r²SCAN run on non-crystalline InGaZnO₄ formed by cooling at 270 kelvin per picosecond, O atom (bonded to 2 In and 1 Ga; to 2 In, 1 Ga and 1 Zn without the defect; 3.06 Å from the defect) at an O vacancy (charge +2; the missing O was bonded to 1 In, 1 Ga and 1 Zn; nearest metals In at 2.6 Å, Zn at 2.7 Å, Zn at 2.8 Å, Ga at 2.9 Å and In at 3.1 Å) (remark: not checked against measurements; a learned potential made the glass; includes a lasting rearrangement of the glass; without the cell's charged background, about 0.2 eV higher per unit of positive charge; with the core hole its sign may differ) finished: initial-state O 1s core-level shift (CLS) from the mean O binding energy in the defect-free film = 0.04 eV, initial-state O 1s core-level shift (CLS) from the same atom's binding energy in the pristine structure = -0.40 eV
rev-vdW-DF2//r2SCAN+rVV10 run on S adsorbed on clean NiAl(110), coverage 1.1 nm⁻², reaction 1/2 S2(g) → S(surface), 0.92 nm² cell (remark: r2SCAN+rVV10 missed its lab check) finished: integral reaction energy at this coverage, averaged from zero coverage = -2.46 eV
harmonic transition-state theory on optB88-vdW//rev-vdW-DF2 run on I loss from SiH₂I₂* to form SiH₂I* and I* on the Si-terminated (112) facet of tetragonal-phase MoSi₂ already carrying 16.9 Si adatoms per nm², 1.24 nm² cell (remark: the same calculation in rev-vdW-DF2 missed its lab check on clean surfaces' barriers; the surface itself rearranges; the layer rearranges into a lower form than its reference; the layer has a lower arrangement that the search missed; counts from the reactant's rearranged layer) finished: lg(k_fwd/s⁻¹) at 200 °C = 9.9, lg(k_fwd/s⁻¹) at 300 °C = 10.3, lg(k_fwd/s⁻¹) at 400 °C = 10.6, log₁₀(k_−1/s⁻¹), reverse step, per site with θ = 1 for each reacting adsorbate, T = 300 °C = -2.1
r2SCAN + T-matrix and Boltzmann transport run on monoclinic ZrO₂ (space group #14), N(O) center, threefold O site, charge -1, no free-carrier scattering, 1e20 defects/cm³, averaged over directions (remark: this method missed its lab check on dopants that give free carriers; the defect's scattering is probably a little low; the host's anharmonic force constants fit less well than usual) finished: relative reduction in κph (300 K) = 2.0 %, increase in inverse thermal conductivity at 300 K = 1.9 m K/kW
RPBE//rev-vdW-DF2 run on CH₂NH* → CH₂* + NH* on Mo(110) (remark: not checked against measurements) finished: reaction energy for separately adsorbed reactants and products = -0.94 eV
ωB97M-V/SMD//B3LYP-D4 run on the fifth intermediate in the aqueous cleavage of the Si-N bond of Si(NH2)3-N(SiH3)2 (a cluster model of silicon nitride) by water (helped by NH4⁺), 3 further explicit waters, etchant at 1 mol/L, associative path; at this point: adduct finished: Si–N(leaving group) Wiberg bond index = 0.47, IAO-derived charge of the silicon center = 1.72 e, IAO charge q(N) of the leaving atom = -1.12 e
a collision-limit estimate on r2SCAN-D4//PBE0-D3(BJ) run on gas-phase reaction HfCl3(acac) → HfCl2(acac) + Cl, acac: acetylacetonato (remark: not checked against measurements) finished: upper bound on log10(k∞/s⁻¹) at 200 °C = -29.1, upper bound on log10(k∞/s⁻¹) at 300 °C = -21.1, upper bound on log10(k∞/s⁻¹) at 400 °C = -15.5
optB88-vdW//rev-vdW-DF2 run on the reaction CHOH* → HCO* + H* on Si-terminated C49-TiSi2(021) (axes a < c < b) (remark: the same calculation in rev-vdW-DF2 missed its lab check) finished: forward activation barrier from the adsorbed reactant = 0.42 eV
PBEsol on r2SCAN+rVV10 geometries run on polar Pca2_1 Hf₀.₅Zr₀.₅O₂(001) slab between the (110) faces of two tungsten electrodes shorted together, 8 cation planes thick, ordered alloy, bcc W strained to fit the film, abrupt single-domain model, polarization counted from cubic fluorite, with 1/2 H added for each outermost cation at its top interface, polarized away from the top interface (remark: not checked against measurements; includes any change in the interface's reconstruction) finished: energy change from the stoichiometric interface (relative to H2 at 0 K, uncorrected) = -0.48 eV per H added
rev-vdW-DF2 run on Ni_Rh in the outermost atomic layer of Rh(111) (remark: this method missed its lab check on pure metals) finished: substitutional formation energy referenced to ferromagnetic solid Ni and to solid Rh = 0.07 eV, solute segregation energy (zero at the corresponding site 4.3 Å deep, negative where this site is more stable) = -0.21 eV
r2SCAN with semicore states run on amorphous In-Ga oxide (In:Ga = 2:1), O atom (bonded to 3 In at 2.05 to 2.12 Å), defect-free, quenched sample 2 (remark: such values missed their lab check; a learned potential made the glass) finished: ¹⁷O NMR quadrupolar coupling parameter C_Q = 5.21 MHz
r2SCAN+rVV10 run on bare (0001)-oriented ruthenium surface, C atom (in C13H17HfO; bonded to H, 2 C and Hf, and to Ru of the surface; one of 2 alike) of reacted Hf(MeCp)2Me(OMe) (split into C13H17HfO (on Ru) and CH3 (on Ru)), coverage 0.63 per nm² (remark: other products may be lower) finished: C-H bond distance = 1.13 Å, minimum C–C bond length = 1.43 Å, d_max(C–C) = 1.44 Å, C-Hf bond distance = 2.49 Å, interatomic distance of the C-Ru bond (adsorbate to substrate) = 2.42 Å, height above the topmost non-hydrogen atom of the adsorbate-free surface = 2.5 Å
HSE06 on r2SCAN+rVV10 geometries run on vacuum-separated Hf₀.₅Zr₀.₅O₂ (100) slab containing 6 cation planes and constructed from the antipolar orthorhombic structure (space group Pbca), indexed on a 10.0 × 5.2 × 5.1 Å cell, Hf and Zr in alternate planes, at -1.5% biaxial strain, bare (remark: not checked against measurements; the k-mesh can miss a band edge) finished: χ (from bulk CBM, face with higher E_vac) = 3.12 eV, electron affinity (EA) based on the bulk conduction band edge, on the side where the vacuum level is lower = 2.80 eV
ωB97M-V//r2SCAN+rVV10 with a CCSD(T) cluster correction run on α-cristobalite SiO₂(101) terminated by 4.9 non-geminal single silanol groups per nm², reaction O-AlMe2* → O-Al(CH2)* + CH4 (hydrogen transfer between ligands; following O-H* + AlMe3 → O-AlMe2* + CH4; the grafted Al is bonded to one O and one OH of the surface), 1.63 nm² cell (remark: not checked against measurements; a lower path may exist; other bonds change too) finished: reverse reaction barrier relative to the adsorbed product state = 4.47 eV
HSE06 at r2SCAN's lattice run on 4H-SiC (space group P63mc), B on Si's site next to a vacancy of C, 4H polytype, charge -1, C1 symmetry finished: ⟨d(B–C)⟩ over 3 C neighbors of the defect B = 1.636 Å
r2SCAN ΔSCF on r2SCAN+rVV10 geometries run on bare monoclinic HfO2(-111), surface Hf atom (bonded to 5 O, and to F of the adsorbate; 1.0 Å below the adsorbate-free surface's top heavy atom) beside the adsorbed product of the step MoF6 → MoF5* + F*, coverage 0.76 per nm² (remark: its lab check passed, but had no case like this; the product may have lower forms; less sure for a transition metal in a compound) finished: binding energy offset of the hafnium 4f7/2 photoemission peak from the substrate's own peak = 0.55 eV, initial-state contribution to the substrate-referenced hafnium 4f7/2 binding-energy shift = 0.37 eV, final-state contribution to the Hf 4f7/2 core-level shift relative to the substrate peak = 0.18 eV
optB88-vdW//rev-vdW-DF2 run on H scission step AlH₂(N(CH₃)₃)* → AlH(N(CH₃)₃)* + H* on the Al termination of Al₃Ti(110) (remark: the same calculation in rev-vdW-DF2 missed its lab check) finished: forward activation barrier from the adsorbed reactant = 0.46 eV
HSE06-D3(BJ)//r2SCAN+rVV10 run on otherwise clean 2×1-reconstructed Si(001) under an in-plane strain of −1.5%, reaction SiH2Cl* → SiHCl* + H* (decomposition of an adsorbed fragment; the group's H moves to a surface Si atom that is three or more bonds from its site, and its Si atom bonds to a surface Si atom that is two bonds from its site) at the two atoms of one dimer (Si-SiH2Cl and Si-Cl), 2.29 nm² cell (remark: not checked against measurements) finished: reaction energy = -0.84 eV
PBEsol (partly with r2SCAN force constants) + T-matrix and Boltzmann transport run on zinc-blende InP, As(In) center, neutral, 1e20 defects/cm³ (remark: the same calculation in r2SCAN missed its lab check; from a small supercell, whose images affect the defect strongly) finished: phononic thermal conductivity kph at 200 K = 20.1 W/mK, phononic thermal conductivity kph at 400 K = 12.1 W/mK, phononic thermal conductivity kph at 600 K = 8.61 W/mK
rev-vdW-DF2 on r2SCAN+rVV10 geometries run on amorphous Si-O-C network in which 9% of the atoms are C and none are H (model stoichiometry Si₄₂C₁₀O₆₄), one Kr atom, at one cell's bottleneck, in a ring of 7 Si and 7 O atoms, centred 2.28 Å from the nearest atom of the undisturbed glass, closest contact Kr to O 2.65 Å (remark: not checked against measurements; the glass is a bond-switching model) finished: gas permeation barrier, taken as the maximum insertion energy along the easiest path through the glass with respect to the free gas = 1.64 eV, bottleneck energy of the easiest diffusion path through the glass, relative to the most stable site = 1.97 eV
r²SCAN run on corundum (Al₂O₃), Sb(Al) center, net spin 1 μB at charge +1 and 0 μB at charge 0 (remark: one charge is never the lowest (negative U); such barriers missed their lab check, and real ones can be far lower) finished: classical electron capture barrier at charge +1 from the configuration coordinate diagram = 0.90 eV, Marcus barrier for electron capture in charge state +1 = 1.00 eV, Eb,p (classical, CC diagram, q = 0 before capture) = 0.89 eV, Eb (Marcus), hole capture, q = 0 = 0.62 eV
r2SCAN ΔSCF run on amorphous Ga₂O₃, Ga atom (with a share of the trapped electrons; neighbours O at 1.85, 1.93 and 1.99 Å; nearest metal Ga at 2.47 Å; 1.46 Å from the defect) at an O vacancy holding one H (charge -1; as H on metal; the missing O was bonded to 4 Ga; nearest metals Ga at 1.2 Å, Ga at 1.5 Å, Ga at 3.2 Å, Ga at 3.4 Å and Ga at 3.4 Å) (remark: not checked against measurements; a learned potential made the glass; metals trap two of the electrons, and in HSE06 such forms are almost never as stable as charge +1; without the cell's charged background, about 0.2 eV higher per unit of positive charge) finished: ΔBE(Ga 2p) relative to the Ga mean in the defect-free film = -0.12 eV
ωB97X-D3(BJ) run on intermediate in the gas-phase ligand-exchange reaction MoOF₄ + AlI₃ → MoOF₃I + AlFI₂, singlet, with both the old and the new bonds, off the path finished: Al-F bond distance (bond that forms during the reaction) = 1.82 Å, MBO(Al–F) for the bond formed during the reaction = 0.56
ωB97X-D3(BJ) run on reaction of IrCl(CO)₃ with SiH₄ to form Ir(SiH₃)(CO)₃ and HCl in the gas phase finished: singlet TS entropy with respect to the isolated reactants (step 1 of 2, 298 K, 1 bar) = -147.5 J/(mol K), vibrational zero-point term in H(TS) − H(separated reactants) for elementary step 1 of 2 along the singlet route = 4.7 kJ mol⁻¹
harmonic transition-state theory on rev-vdW-DF2 run on CH₄(ads) → CH₃(ads) + H(ads) on Al-terminated RuAl(100) (remark: this method missed its lab check on barriers) finished: lg(k_fwd/s⁻¹) at 200 °C = -4.0, lg(k_fwd/s⁻¹) at 300 °C = -1.5, lg(k_fwd/s⁻¹) at 400 °C = 0.2, log₁₀(k_−1/s⁻¹), reverse step, per site with θ = 1 for each reacting adsorbate, T = 300 °C = 0.0, log10 of the reaction probability per incident gas molecule at 300 °C = -13.0
r²SCAN run on Ge-doped GaN (P63mc, 2.08% of Ga sites substituted, 9.2×10²⁰ cm⁻³), periodic array of neutral dopants, at the undoped r2SCAN lattice, no spin-orbit coupling (remark: the same calculation in HSE06 missed its lab check) finished: theoretical change in Eg with doping (host-like valence edge to host-like conduction edge) = -0.045 eV
rev-vdW-DF2 run on solid Ga2(tmeda)(Me)6, molecular crystal, space group P21/c, 2 formula units per primitive cell (remark: this method missed its lab check on differences between like compounds; melting and decomposition are ignored; this method overstates metal-organics' vapor pressures, on average over tenfold; a very soft mode may overstate the entropy and pressure; this functional's sublimation energies depend on the pseudopotentials) finished: log10 of the 25 °C saturation vapor pressure in Pa = -2.0, log10 of the 50 °C saturation vapor pressure in Pa = -0.4, log10 of the 100 °C saturation vapor pressure in Pa = 2.1, log10 of the 150 °C saturation vapor pressure in Pa = 3.9, sublimation point at 1 Torr = 375 K
r²SCAN run on interstitially incorporated Ir in amorphous Ta₄N, relaxed from the largest voids, mean over sites (remark: not checked against measurements; a learned potential made the glass) finished: solution energy relative to bulk Ir = -1.39 eV
r2SCAN+rVV10 run on Zn lattice-matched in-plane to an Hf(0001) substrate finished: epitaxial strain vs. relaxed hcp (0001) of the film material (tension > 0) = 22.8 %, misfit strain εm, fcc (111) reference at equal volume per atom (tensile positive) = 17.2 %
r2SCAN+rVV10//rev-vdW-DF2 run on an adlayer of SiH on Ni/Si-terminated NiSi(010) (axes b < a < c), 1.16 nm² cell (remark: not checked against measurements; a forced packing, past saturation) finished: average formation energy per adsorbate at a coverage of 14.7 nm⁻², relative to gas-phase SiH₄ and H₂ = -0.22 eV
DD-r2SCAN run on B4 ZnO, (Cu(Zn) + Va(O)) complex, in its lowest form at each charge (remark: not checked against measurements) finished: relaxation volume at charge +2, Fermi level at the top of the valence band = 12.9 Å3, relaxation volume of the defect with charge +2, electron chemical potential at the CBM = 17.8 Å3, strain derivative of the defect formation energy, dE_f/dε, for biaxial tension in the (001) plane, q = +2, EF at the VBM = -209 meV/%, lowest slope of formation energy vs. tensile strain among defect orientations, uniaxial stress along [100], charge +2, Fermi level at the valence band maximum = -70 meV/%, max ∂E_form/∂ε for [100] uniaxial stress, tension positive, maximum taken over orientations, charge state q = +2, εF = VBM = -51 meV/%
r2SCAN on r2SCAN+rVV10 geometries run on gaseous tetraisopropoxotitanium (Ti(OiPr)4), O atom (bonded to C and Ti; one of 4 alike), isolated molecule finished: Q_Bader of O (ground state) = -1.17 e, Bader charge on O in the core-hole state, including the charge of the hole = -0.69 e, CLS_max − CLS_min for O 1s over like atoms (initial state) = 0.45 eV